polar Pca2_1 HfO<sub>2</sub>(001) slab between the (110) faces of two molybdenum electrodes shorted together, 8 cation planes thick, bcc Mo strained to fit the film, abrupt single-domain model, polarization counted from cubic fluorite, with 1/2 N added for each outermost cation at its top interface, polarized away from the top interface; r²SCAN+rVV10 (remark: not checked against measurements); change in electron barrier height at the top interface relative to the stoichiometric interface 0.00 eV
short-circuited Pt(111)/wurtzite Al<sub>0.67</sub>Sc<sub>0.33</sub>N(0001)/Pt(111) capacitor, 8 cation planes thick, ordered alloy with zigzag chains of the rarer cation, fcc Pt strained to fit the film, abrupt single-domain model, with Ga in place of all the outermost cations at its top interface, polarized toward the top interface; PBEsol on r²SCAN+rVV10 geometries (remark: not checked against measurements); change in electron barrier height at the top interface relative to the stoichiometric interface 0.04 eV
polar Pca2_1 ZrO<sub>2</sub>(111) slab between the (0001) faces of two ruthenium electrodes shorted together, 6 cation planes thick, hcp Ru strained to fit the film, abrupt single-domain model, polarization counted from cubic fluorite, with 1/2 O removed for each outermost cation at its top interface, polarized away from the top interface; LDA on r²SCAN+rVV10 geometries (remark: not checked against measurements); change in electron barrier height at the top interface relative to the stoichiometric interface -0.19 eV
ferroelectric Pca2_1 Hf<sub>0.5</sub>Zr<sub>0.5</sub>O<sub>2</sub>(001) film sandwiched between O-terminated RuO<sub>2</sub>(100) electrodes under short-circuit conditions, 8 cation planes thick, ordered alloy, rutile RuO2 strained to fit the film, abrupt single-domain model, polarization counted from cubic fluorite, with 1 O added for each outermost cation at its top interface, polarized toward the top interface; LDA on r²SCAN+rVV10 geometries (remark: not checked against measurements; carriers spilled into the film in r2SCAN+rVV10, so barriers and fields reflect a pinned band edge, not the interface; sensitive to spin in the reference capacitor; the reference film became distorted at an interface); change in electron barrier height at the top interface relative to the stoichiometric interface 2.79 eV
polar Pca2_1 Hf<sub>0.5</sub>Zr<sub>0.5</sub>O<sub>2</sub>(001) slab between the (110) faces of two tungsten electrodes shorted together, 8 cation planes thick, ordered alloy, bcc W strained to fit the film, abrupt single-domain model, polarization counted from cubic fluorite, with Mg in place of all the outermost cations and 1 O removed for each outermost cation at its top interface, polarized away from the top interface; RPBE on r²SCAN+rVV10 geometries (remark: not checked against measurements; the film became distorted at an interface); change in electron barrier height at the top interface relative to the stoichiometric interface 1.12 eV
Pca2_1 Hf<sub>0.5</sub>Zr<sub>0.5</sub>O<sub>2</sub>(001) ferroelectric capacitor with Si-terminated CoSi<sub>2</sub>(001) electrodes under short-circuit boundary conditions, 8 cation planes thick, ordered alloy, fluorite-type CoSi2 strained to fit the film, abrupt single-domain model, polarization counted from cubic fluorite, with 1/2 O added and 1/2 H added for each outermost cation at its top interface, polarized away from the top interface; RPBE on r²SCAN+rVV10 geometries (remark: not checked against measurements; the electrode is strained by up to 5.1%; an electrode reconstructed); change in electron barrier height at the top interface relative to the stoichiometric interface 0.79 eV
metal-ferroelectric-metal stack of (111)-oriented Pca2_1 Hf<sub>0.5</sub>Zr<sub>0.5</sub>O<sub>2</sub> and Ir(111) electrodes at zero bias, 6 cation planes thick, ordered alloy, fcc Ir strained to fit the film, abrupt single-domain model, polarization counted from cubic fluorite, with 1/2 O added and 1/2 H added for each outermost cation at its top interface, polarized toward the top interface; RPBE on r²SCAN+rVV10 geometries (remark: not checked against measurements); change in electron barrier height at the top interface relative to the stoichiometric interface 0.58 eV
ferroelectric Pca2_1 Hf<sub>0.5</sub>Zr<sub>0.5</sub>O<sub>2</sub>(001) film sandwiched between O-terminated IrO<sub>2</sub>(100) electrodes under short-circuit conditions, 8 cation planes thick, ordered alloy, rutile IrO2 strained to fit the film, abrupt single-domain model, polarization counted from cubic fluorite, with 1/2 O added for each outermost cation at its top interface, polarized toward the top interface, reached by spontaneous reversal from the opposite polarity; LDA on r²SCAN+rVV10 geometries (remark: not checked against measurements; the reference film became distorted at an interface); shift of the top interface's electron barrier from the stoichiometric interface's (with the stoichiometric capacitor polarized the opposite way) -0.82 eV